Computed values

RbPb2AsBr2 in P-6m2
functional: PBEsol
average volume per atom: 32.5 Å^3/atom